First-principles data

Ni₆Pb₅Sc₃ in Immm, no. 71 / r2SCAN meta-GGA / shear modulus 27 GPa / elastic modulus (E) 75 GPa
Ge₂O₆Zr in Pbcn, no. 60 / HSE06 hybrid DFT / computed smallest direct gap 4.82 eV / computed band gap with SOC 4.82 eV
Sc4BS3 in Cmmm / r2SCAN+rVV10 / shear modulus 77 GPa / elastic modulus (E) 187 GPa
Mo₁₅O₄₈SeY₁₆ in P1̄, no. 2 / r2SCAN+U / B0 175 GPa